First-principles data

formula, case, method, remark, log10(k_Eyring/s⁻¹) per bond at 80 °C with 1 mol/L etchant
aqueous Si-O scission with F⁻ as the etching species (Si(OH)3-OSi(OH)3 cluster for SiO2), "no further explicit waters, etchant at 1 mol/L, associative path", LC-ωPBE-D3(BJ)/SMD//B3LYP-D4, "this method missed its lab check; the change with temperature is unreliable; with so few waters the separated reactants lie too high, so the etchant seems too reactive", 5.6